Calculated properties

r2SCAN on HSE06 geometries gives a Hf_Ga center in zinc-blende gallium phosphide (No. 216) (charge -1, spin 1, about C3v symmetry, nucleus: Ga with 4 P at 2.34 to 2.37 Å, 3.88 Å from the atom with the most spin, mean of 3 alike) (remark: the isotropic part lacks core polarization; in a test radical the isotropic part was over 25% off the all-electron value) an isotropic hf interaction constant a of ⁶⁹Ga of 115 MHz and a Ga-69 dipolar hyperfine constant A_dip (A∥ = A_iso + 2A_dip) of 1.82 MHz. PBEsol on HSE06 geometries predicts that the (Mg_Ga–Mn_Ga) defect complex in alpha-gallium nitride (charge +1, spin 1, about Cs symmetry, nucleus: Ga with 4 N at 1.89 to 2.06 Å, 3.24 Å from the atom with the most spin, mean of 2 alike) (remark: the isotropic part lacks core polarization) has an isotropic hf interaction constant a of ⁶⁹Ga of 24.4 MHz and a Ga-69 dipolar hyperfine constant A_dip (A∥ = A_iso + 2A_dip) of 2.17 MHz. HSE06 predicts that the (B_Ga–V_Ga) defect complex in zinc-blende gallium arsenide (No. 216) (charge -2, spin 1/2, about Cs symmetry, nucleus: Ga with 4 As at 2.44 to 2.50 Å, 2.5 Å from the atom with the most spin, mean of 2 alike) (remark: the isotropic part lacks core polarization) has an isotropic hf interaction constant a of ⁶⁹Ga of -44.2 MHz and a Ga-69 dipolar hyperfine constant A_dip (A∥ = A_iso + 2A_dip) of 3.71 MHz. DD-PBE0 on HSE06 geometries gives the (Li_Ga–N_O) defect complex in beta-gallium oxide (No. 12) (charge 0, spin 1/2, on the O site with 3 Ga at a mean 1.91 Å and the Ga site with 6 O at a mean 2.00 Å, about C1 symmetry, nucleus: Ga with 3 O at 1.80 to 1.85 Å and 1 N at 1.94 Å, 1.94 Å from the atom with the most spin) (remark: the isotropic part lacks core polarization) an isotropic hf interaction constant a of ⁶⁹Ga of -99.5 MHz and a Ga-69 dipolar hyperfine constant A_dip (A∥ = A_iso + 2A_dip) of 3.49 MHz. PBEsol on HSE06 geometries predicts that the (Ga_Hf–Ga_Hf) defect complex in ordered Hf0.5Zr0.5O2 (No. 7) (polar orthorhombic phase, Hf and Zr in alternate (001) planes, charge -1, spin 1/2, about C1 symmetry, nucleus: Ga with 6 O at 1.90 to 2.16 Å, part of the defect, 1.9 Å from the atom with the most spin) (remark: this charge is never the stable one; the isotropic part lacks core polarization) has an isotropic hf interaction constant a of ⁶⁹Ga of -91.3 MHz and a Ga-69 dipolar hyperfine constant A_dip (A∥ = A_iso + 2A_dip) of 0.97 MHz.